Computed values

formula, space group, case, functional, remark, result
"otherwise H-covered Si(001)-2×1, with its top layer of Ge", -, "reaction Cl* + H* → HCl(g) (recombinative desorption; both atoms leave one Ge atom) with both atoms from the first of two neighbouring top atoms that aren't dimerised (GeH-Cl and GeH-H), 2.36 nm² cell", transition-state theory on rev-vdW-DF2//r2SCAN+rVV10, r2SCAN+rVV10 missed its lab check on barriers, lg(k/s⁻¹) at 400 °C 2.1; lg(k/s⁻¹) at 600 °C 4.8; lg(k/s⁻¹) at 800 °C 6.5; lg(k/s⁻¹) at 1000 °C 7.7
diamond cubic Si, "Fd3̄m, cubic", "beryllium in an interstitial position, ground-state structure at each charge state q", DD-r2SCAN, -, "Ω_rel for q = +1 with EF at the valence-band maximum 4.8 Å^3; relaxation volume in charge state +1 with the Fermi level at the conduction band minimum 2.1 Å^3; strain derivative of the defect formation energy, dE_f/dε, for biaxial tension in the (001) plane, q = +1, EF at the VBM -38 meV/%; dE_f/dε for uniaxial stress ∥ [110] (ε > 0 in tension, q = +1, EF = E_VBM, min. over orientations) -49 meV/%; max ∂E_form/∂ε for [110] uniaxial stress, tension positive, maximum taken over orientations, charge state q = +1, εF = VBM 13 meV/%"
α-cristobalite SiO₂(101) with single silanols (one OH per surface Si) at 4.9 per nm², -, "reaction O-SiMe2(NMe2)* + MeOH → O-SiMe2(OMe)* + HNMe2 (co-reactant's ligand exchange; following O-H* + SiMe2(NMe2)2 → O-SiMe2(NMe2)* + HNMe2; the grafted Si is bonded to one O of the surface), lateral cell area of 1.63 nm²", transition-state theory on ωB97M-V//r2SCAN+rVV10, r2SCAN+rVV10 missed its lab check on barriers; a higher saddle may lie on the way, "base-10 logarithm of the rate constant (s⁻¹) at 100 °C, with the adsorbed state as the initial state -2.4; base-10 logarithm of the rate constant (s⁻¹) at 200 °C, with the adsorbed state as the initial state 0.7; base-10 logarithm of the rate constant (s⁻¹) at 300 °C, with the adsorbed state as the initial state 2.8; base-10 logarithm of the rate constant (s⁻¹) at 400 °C, with the adsorbed state as the initial state 4.3"
4-atom Pd cluster on bare Ti-terminated TiN(111), -, unreacted with the surface, RPBE, "the same calculation in r2SCAN+rVV10 missed its lab check; a larger cell may hold a lower, longer shape; the program warned about an electronic state; the slab's magnetism may be an artefact", energy of the heaped or upright form less the flat-lying form 2.24 eV
wz-GaN with a cation-site Sc concentration of 25%, -, "film orientation (0001), +2% biaxial strain, single quasi-random Ga₃₆Sc₁₂N₄₈ supercell, mono-domain", r2SCAN+rVV10, not checked against measurements, stiffness matrix element C11 280 GPa; stiffness matrix element C12 123 GPa; stiffness matrix element C13 112 GPa; stiffness matrix element C33 228 GPa; stiffness matrix element C44 89 GPa
alpha-Al₂O₃, "R3̄c, rhombohedral", "nickel incorporated on the aluminum sublattice, isotropic average, defect density 1e20 cm-3, -1 charge state, 2 unpaired spins, electron-phonon scattering not included", r2SCAN + T-matrix and Boltzmann transport, this method missed its lab check on dopants that give free carriers; the defect's scattering is probably a little low; leaves out scattering by the defect's spin or reorientation, "lattice thermal conductivity suppression (1 − κL/κL,0) at 300 K 15 %; 300 K thermal resistivity rise due to defects 4.3 m K/kW"
an O vacancy near the interface of amorphous SiO2 on amorphous InGaZnO4, -, "2.2 Å into the amorphous InGaZnO4 from interface 2, total charge 0, reaction: the O vacancy + H2 → 2 H on its cations", RPBE + transition-state theory with a kT/h prefactor, one path at one site in one model; an end point may not be fully relaxed; the products have a lower arrangement; not checked against measurements, "log10 kr (s⁻¹, ZPE-corrected, T = 125 °C) 0.2; log10 kr (s⁻¹, ZPE-corrected, T = 400 °C) 5.7"
layer of atomic F on the Ir(111) surface, -, 5.2 fluorine atoms per square nanometer, RPBE on rescaled rev-vdW-DF2 geometries, "the same calculation in rev-vdW-DF2 missed its lab check on pure metals; metastable, as a structure with another adatom moved lies lower", "mean adsorption energy per F atom (F taken from gaseous HF minus ½ H2, negative if exothermic) 0.49 eV"
single rhodium atom substituted into the molybdenum lattice 2.1 Å beneath the (110) face, -, -, r2SCAN+rVV10 on rescaled rev-vdW-DF2 geometries, the same calculation in rev-vdW-DF2 missed its lab check on pure metals, reaction energy ΔE for host + Rh(s) → Rh-substituted host + Mo(s) 0.61 eV; segregation energy E_seg with respect to the same type of site at a depth of 4.4 Å (negative if this site is favoured) 0.01 eV
InGaZnO4 (R3m) with Ta on 25% of the In sites (3.1×10²¹ cm⁻³), -, "crystal with Ga and Zn in separate layers, periodic array of neutral dopants, at the undoped r2SCAN lattice, no spin-orbit coupling", TASK on r2SCAN geometries, "not checked against measurements; dopant states pin the Fermi level, so the carrier count is an estimate", percentage contribution of tantalum to the conduction band minimum (CBM) 9.2 %; energy of the minority-spin conduction band edge relative to the majority-spin edge 0.218 eV
six-coordinate site of α-AlF₃(011̄2), -, "ligand transfer F* + SiCl4 → Cl* + SiFCl3, which hands Cl to a top Al atom (originally bonded to 6 F; already with 2 Cl in place of as many F), A = 1.92 nm² per surface cell", HSE06-D3(BJ)//r2SCAN+rVV10, r2SCAN+rVV10 missed its lab check on barriers; other bonds change too; the ligand ends on another atom; the products lie above the transition state; the saddle covers only part of the step, "Ea,overall (largest rise from any state to a later one, incl. desorption) 1.22 eV"
dissociative electron capture by gaseous InF₂Br to give InFBr⁻ and atomic fluorine, -, -, ωB97M-V//ωB97X-D3(BJ), not checked against measurements, thermodynamic threshold energy at 0 K 1.18 eV